Simulation summary

unimolecular rate theory on CCSD(T)//PBE0-D3(BJ) run on gaseous AlH(CH3)I, 10 Pa in 100 Pa of N2 (remark: the same calculation in ωB97M-V missed its lab check on main-group rates; faster routes may be missing) finished: log10 of the total one-step unimolecular decomposition rate in s⁻¹ (100 °C) = -23.0, log10 of the total one-step unimolecular decomposition rate in s⁻¹ (200 °C) = -15.4, log10 of the total one-step unimolecular decomposition rate in s⁻¹ (300 °C) = -10.5, log10 of the total one-step unimolecular decomposition rate in s⁻¹ (400 °C) = -7.0, temperature at which the total one-step unimolecular decomposition rate reaches 0.01 s⁻¹ = 625 °C
unimolecular rate theory on ωB97M-V//PBE0-D3(BJ) run on gaseous AlHI2, 10 Pa in 100 Pa of N2 (remark: this method missed its lab check on main-group rates) finished: log10 of the total one-step unimolecular decomposition rate in s⁻¹ (100 °C) = -22.6, log10 of the total one-step unimolecular decomposition rate in s⁻¹ (200 °C) = -15.4, log10 of the total one-step unimolecular decomposition rate in s⁻¹ (300 °C) = -10.8, log10 of the total one-step unimolecular decomposition rate in s⁻¹ (400 °C) = -7.6, temperature at which the total one-step unimolecular decomposition rate reaches 0.01 s⁻¹ = 710 °C
unimolecular rate theory on r²SCAN-D4//PBE0-D3(BJ) run on gaseous AlH(CH3)Cl, 10 Pa in 100 Pa of N2 (remark: the same calculation in ωB97M-V missed its lab check on main-group rates) finished: log10 of the total one-step unimolecular decomposition rate in s⁻¹ (100 °C) = -26.2, log10 of the total one-step unimolecular decomposition rate in s⁻¹ (200 °C) = -17.7, log10 of the total one-step unimolecular decomposition rate in s⁻¹ (300 °C) = -12.1, log10 of the total one-step unimolecular decomposition rate in s⁻¹ (400 °C) = -8.1, temperature at which the total one-step unimolecular decomposition rate reaches 0.01 s⁻¹ = 660 °C
unimolecular rate theory on r²SCAN-D4//PBE0-D3(BJ) run on gaseous SiH3OCH(CH3)2, 10 Pa in 100 Pa of N2 (remark: the same calculation in ωB97M-V missed its lab check on main-group rates) finished: log10 of the total one-step unimolecular decomposition rate in s⁻¹ (100 °C) = -18.4, log10 of the total one-step unimolecular decomposition rate in s⁻¹ (200 °C) = -11.7, log10 of the total one-step unimolecular decomposition rate in s⁻¹ (300 °C) = -7.2, log10 of the total one-step unimolecular decomposition rate in s⁻¹ (400 °C) = -4.1, temperature at which the total one-step unimolecular decomposition rate reaches 0.01 s⁻¹ = 485 °C
unimolecular rate theory on PBE0-D3(BJ) run on gaseous cyclo[CH2CH2CH2CHCH], 10 Pa in 100 Pa of N2 (remark: the same calculation in ωB97M-V missed its lab check on main-group rates; faster routes may be missing) finished: log10 of the total one-step unimolecular decomposition rate in s⁻¹ (100 °C) = -19.9, log10 of the total one-step unimolecular decomposition rate in s⁻¹ (200 °C) = -13.0, log10 of the total one-step unimolecular decomposition rate in s⁻¹ (300 °C) = -8.5, log10 of the total one-step unimolecular decomposition rate in s⁻¹ (400 °C) = -5.3, temperature at which the total one-step unimolecular decomposition rate reaches 0.01 s⁻¹ = 545 °C
unimolecular rate theory on CCSD(T)//PBE0-D3(BJ) run on gaseous SiCl3N(C(CH3)(NCH(CH3)2))(CH(CH3)2), 10 Pa in 100 Pa of N2 (remark: the same calculation in ωB97M-V missed its lab check on main-group rates; faster routes may be missing) finished: log10 of the total one-step unimolecular decomposition rate in s⁻¹ (100 °C) = -19.5, log10 of the total one-step unimolecular decomposition rate in s⁻¹ (200 °C) = -12.6, log10 of the total one-step unimolecular decomposition rate in s⁻¹ (300 °C) = -8.0, log10 of the total one-step unimolecular decomposition rate in s⁻¹ (400 °C) = -4.6, temperature at which the total one-step unimolecular decomposition rate reaches 0.01 s⁻¹ = 490 °C
unimolecular rate theory on ωB97M(2)//PBE0-D3(BJ) run on gaseous Al(N(CH3)2)(C2H5)2, 10 Pa in 100 Pa of N2 (remark: the same calculation in ωB97M-V missed its lab check on main-group rates) finished: log10 of the total one-step unimolecular decomposition rate in s⁻¹ (100 °C) = -10.3, log10 of the total one-step unimolecular decomposition rate in s⁻¹ (200 °C) = -5.3, log10 of the total one-step unimolecular decomposition rate in s⁻¹ (300 °C) = -2.1, log10 of the total one-step unimolecular decomposition rate in s⁻¹ (400 °C) = 0.2, temperature at which the total one-step unimolecular decomposition rate reaches 0.01 s⁻¹ = 305 °C
unimolecular rate theory on r²SCAN-D4//PBE0-D3(BJ) run on gaseous SiBr2(CH3)2, 10 Pa in 100 Pa of N2 (remark: the same calculation in ωB97M-V missed its lab check on main-group rates; faster routes may be missing) finished: log10 of the total one-step unimolecular decomposition rate in s⁻¹ (100 °C) = -27.4, log10 of the total one-step unimolecular decomposition rate in s⁻¹ (200 °C) = -18.2, log10 of the total one-step unimolecular decomposition rate in s⁻¹ (300 °C) = -12.5, log10 of the total one-step unimolecular decomposition rate in s⁻¹ (400 °C) = -8.1, temperature at which the total one-step unimolecular decomposition rate reaches 0.01 s⁻¹ = 605 °C
unimolecular rate theory on ωB97M(2)//PBE0-D3(BJ) run on gaseous SiCl3N(C(CH3)(NCH3))(CH3), 10 Pa in 100 Pa of N2 (remark: the same calculation in ωB97M-V missed its lab check on main-group rates; faster routes may be missing) finished: log10 of the total one-step unimolecular decomposition rate in s⁻¹ (100 °C) = -23.9, log10 of the total one-step unimolecular decomposition rate in s⁻¹ (200 °C) = -16.2, log10 of the total one-step unimolecular decomposition rate in s⁻¹ (300 °C) = -11.1, log10 of the total one-step unimolecular decomposition rate in s⁻¹ (400 °C) = -7.5, temperature at which the total one-step unimolecular decomposition rate reaches 0.01 s⁻¹ = 600 °C
unimolecular rate theory on CCSD(T)//PBE0-D3(BJ) run on gaseous Al(CH3CH(CH3)O)(CH3)2, 10 Pa in 100 Pa of N2 (remark: the same calculation in ωB97M-V missed its lab check on main-group rates) finished: log10 of the total one-step unimolecular decomposition rate in s⁻¹ (100 °C) = -8.1, log10 of the total one-step unimolecular decomposition rate in s⁻¹ (200 °C) = -3.1, log10 of the total one-step unimolecular decomposition rate in s⁻¹ (300 °C) = -0.2, log10 of the total one-step unimolecular decomposition rate in s⁻¹ (400 °C) = 1.8, temperature at which the total one-step unimolecular decomposition rate reaches 0.01 s⁻¹ = 235 °C
unimolecular rate theory on PBE0-D3(BJ) run on gaseous Rh(CH2CHCH2)3, 10 Pa in 100 Pa of N2 (remark: the same calculation in ωB97M-V missed its lab check on main-group rates; faster routes may be missing) finished: log10 of the total one-step unimolecular decomposition rate in s⁻¹ (100 °C) = -8.3, log10 of the total one-step unimolecular decomposition rate in s⁻¹ (200 °C) = -2.3, log10 of the total one-step unimolecular decomposition rate in s⁻¹ (300 °C) = 1.6, log10 of the total one-step unimolecular decomposition rate in s⁻¹ (400 °C) = 4.2, temperature at which the total one-step unimolecular decomposition rate reaches 0.01 s⁻¹ = 205 °C
unimolecular rate theory on PBE0-D3(BJ) run on gaseous Al(N(CH3)2)2(dmap), 10 Pa in 100 Pa of N2, dmap: 1-dimethylamino-2-propoxide (remark: the same calculation in ωB97M-V missed its lab check on main-group rates) finished: log10 of the total one-step unimolecular decomposition rate in s⁻¹ (100 °C) = -9.8, log10 of the total one-step unimolecular decomposition rate in s⁻¹ (200 °C) = -5.0, log10 of the total one-step unimolecular decomposition rate in s⁻¹ (300 °C) = -1.9, log10 of the total one-step unimolecular decomposition rate in s⁻¹ (400 °C) = 0.4, temperature at which the total one-step unimolecular decomposition rate reaches 0.01 s⁻¹ = 295 °C
unimolecular rate theory on CCSD(T)//PBE0-D3(BJ) run on gaseous Al(C2H5)2(CH3O), 10 Pa in 100 Pa of N2 (remark: the same calculation in ωB97M-V missed its lab check on main-group rates) finished: log10 of the total one-step unimolecular decomposition rate in s⁻¹ (100 °C) = -9.4, log10 of the total one-step unimolecular decomposition rate in s⁻¹ (200 °C) = -4.7, log10 of the total one-step unimolecular decomposition rate in s⁻¹ (300 °C) = -1.6, log10 of the total one-step unimolecular decomposition rate in s⁻¹ (400 °C) = 0.5, temperature at which the total one-step unimolecular decomposition rate reaches 0.01 s⁻¹ = 285 °C
unimolecular rate theory on CCSD(T)//PBE0-D3(BJ) run on gaseous Ti(N(CH3)2)2Cl2, 10 Pa in 100 Pa of N2 (remark: the same calculation in ωB97M-V missed its lab check on main-group rates) finished: log10 of the total one-step unimolecular decomposition rate in s⁻¹ (100 °C) = -12.3, log10 of the total one-step unimolecular decomposition rate in s⁻¹ (200 °C) = -5.7, log10 of the total one-step unimolecular decomposition rate in s⁻¹ (300 °C) = -2.2, log10 of the total one-step unimolecular decomposition rate in s⁻¹ (400 °C) = 0.0, temperature at which the total one-step unimolecular decomposition rate reaches 0.01 s⁻¹ = 305 °C
unimolecular rate theory on ωB97M-V//PBE0-D3(BJ) run on gaseous SiCl3OCH(CH3)2, 10 Pa in 100 Pa of N2 (remark: this method missed its lab check on main-group rates) finished: log10 of the total one-step unimolecular decomposition rate in s⁻¹ (100 °C) = -17.3, log10 of the total one-step unimolecular decomposition rate in s⁻¹ (200 °C) = -10.7, log10 of the total one-step unimolecular decomposition rate in s⁻¹ (300 °C) = -6.4, log10 of the total one-step unimolecular decomposition rate in s⁻¹ (400 °C) = -3.4, temperature at which the total one-step unimolecular decomposition rate reaches 0.01 s⁻¹ = 455 °C
unimolecular rate theory on CCSD(T)//PBE0-D3(BJ) run on gaseous Al(acac)(CH3)2, 10 Pa in 100 Pa of N2, acac: acetylacetonate (remark: the same calculation in ωB97M-V missed its lab check on main-group rates) finished: log10 of the total one-step unimolecular decomposition rate in s⁻¹ (100 °C) = -19.3, log10 of the total one-step unimolecular decomposition rate in s⁻¹ (200 °C) = -12.6, log10 of the total one-step unimolecular decomposition rate in s⁻¹ (300 °C) = -8.1, log10 of the total one-step unimolecular decomposition rate in s⁻¹ (400 °C) = -5.0, temperature at which the total one-step unimolecular decomposition rate reaches 0.01 s⁻¹ = 525 °C
unimolecular rate theory on ωB97M-V//PBE0-D3(BJ) run on gaseous Al(CH3CH(CH2)CH3)2(N(CH3)2), 10 Pa in 100 Pa of N2 (remark: this method missed its lab check on main-group rates) finished: log10 of the total one-step unimolecular decomposition rate in s⁻¹ (100 °C) = -6.1, log10 of the total one-step unimolecular decomposition rate in s⁻¹ (200 °C) = -2.0, log10 of the total one-step unimolecular decomposition rate in s⁻¹ (300 °C) = 0.7, log10 of the total one-step unimolecular decomposition rate in s⁻¹ (400 °C) = 2.6, temperature at which the total one-step unimolecular decomposition rate reaches 0.01 s⁻¹ = 200 °C
unimolecular rate theory on PBE0-D3(BJ) run on gaseous HiPr-amd, 10 Pa in 100 Pa of N2, HiPr-amd: N,N'-diisopropylacetamidine (remark: the same calculation in ωB97M-V missed its lab check on main-group rates; faster routes may be missing) finished: log10 of the total one-step unimolecular decomposition rate in s⁻¹ (100 °C) = -17.6, log10 of the total one-step unimolecular decomposition rate in s⁻¹ (200 °C) = -11.1, log10 of the total one-step unimolecular decomposition rate in s⁻¹ (300 °C) = -6.7, log10 of the total one-step unimolecular decomposition rate in s⁻¹ (400 °C) = -3.0, temperature at which the total one-step unimolecular decomposition rate reaches 0.01 s⁻¹ = 430 °C
unimolecular rate theory on ωB97M-V//PBE0-D3(BJ) run on gaseous Al(CH3CH(CH2)CH3)F2, 10 Pa in 100 Pa of N2 (remark: this method missed its lab check on main-group rates; faster routes may be missing) finished: log10 of the total one-step unimolecular decomposition rate in s⁻¹ (100 °C) = -9.0, log10 of the total one-step unimolecular decomposition rate in s⁻¹ (200 °C) = -4.2, log10 of the total one-step unimolecular decomposition rate in s⁻¹ (300 °C) = -1.1, log10 of the total one-step unimolecular decomposition rate in s⁻¹ (400 °C) = 1.1, temperature at which the total one-step unimolecular decomposition rate reaches 0.01 s⁻¹ = 270 °C
unimolecular rate theory on PBE0-D3(BJ) run on gaseous Al(Me-amd)(C2H5)2, 10 Pa in 100 Pa of N2, Me-amd: N,N'-dimethylacetamidinate (remark: the same calculation in ωB97M-V missed its lab check on main-group rates) finished: log10 of the total one-step unimolecular decomposition rate in s⁻¹ (100 °C) = -15.3, log10 of the total one-step unimolecular decomposition rate in s⁻¹ (200 °C) = -9.3, log10 of the total one-step unimolecular decomposition rate in s⁻¹ (300 °C) = -5.3, log10 of the total one-step unimolecular decomposition rate in s⁻¹ (400 °C) = -2.5, temperature at which the total one-step unimolecular decomposition rate reaches 0.01 s⁻¹ = 425 °C
unimolecular rate theory on PBE0-D3(BJ) run on gaseous AlHF2, 10 Pa in 100 Pa of N2 (remark: the same calculation in ωB97M-V missed its lab check on main-group rates) finished: log10 of the total one-step unimolecular decomposition rate in s⁻¹ (100 °C) = -29.2, log10 of the total one-step unimolecular decomposition rate in s⁻¹ (200 °C) = -20.5, log10 of the total one-step unimolecular decomposition rate in s⁻¹ (300 °C) = -15.0, log10 of the total one-step unimolecular decomposition rate in s⁻¹ (400 °C) = -11.1